{"formula": "Ta2NiRh", "sg": "P4mm, No. 99", "xc": "r2SCAN", "volume per atom [Å³/atom]": 15.1}
{"formula": "Na2CaPuF8", "sg": "I-4m2, No. 119", "xc": "r2SCAN", "volume per atom [Å³/atom]": 13.4}
{"formula": "LaPdSi", "sg": "P21/c, No. 14", "xc": "r2SCAN", "volume per atom [Å³/atom]": 21.7}
{"formula": "Y2Pt3AuSi4", "sg": "P-4m2, No. 115", "xc": "r2SCAN", "volume per atom [Å³/atom]": 17.5}
{"formula": "Ra2PoO", "sg": "P4/nmm, No. 129", "xc": "r²SCAN+rVV10", "volume per atom [Å³/atom]": 35.6}
{"formula": "HfFe2P2", "sg": "P21/m, No. 11", "xc": "r2SCAN", "volume per atom [Å³/atom]": 12.6}
{"formula": "Rb2Sc2SnS6", "sg": "C2/m, No. 12", "xc": "r²SCAN+rVV10", "volume per atom [Å³/atom]": 25.9}
{"formula": "La2Co5Zn5", "sg": "Pmmm", "xc": "r2SCAN", "volume per atom [Å³/atom]": 16.1}
{"formula": "Hf2Al6Ge", "sg": "C2/m, No. 12", "xc": "r2SCAN", "volume per atom [Å³/atom]": 17.2}
{"formula": "Ba4Au2AsP", "sg": "P2/m, No. 10", "xc": "r²SCAN+rVV10", "volume per atom [Å³/atom]": 36.4}
{"formula": "Ru2SiB2", "sg": "I4/mmm", "xc": "r2SCAN", "volume per atom [Å³/atom]": 10.3}
{"formula": "Na3PbCl6", "sg": "R-3, No. 148", "xc": "r²SCAN+rVV10", "volume per atom [Å³/atom]": 26.9}
{"formula": "Y5Sc3", "sg": "P4mm, No. 99", "xc": "r2SCAN", "volume per atom [Å³/atom]": 30.2}
{"formula": "C12H10Cl2N4Zn", "sg": "C2/c, No. 15", "xc": "r²SCAN+rVV10", "volume per atom [Å³/atom]": 11.2}
{"formula": "ordered In0.25Ga0.75Te", "sg": "P63mc, No. 186", "xc": "r²SCAN+rVV10", "volume per atom [Å³/atom]": 31.7}
{"formula": "PaCo5P2", "sg": "Immm", "xc": "r2SCAN", "volume per atom [Å³/atom]": 12.3}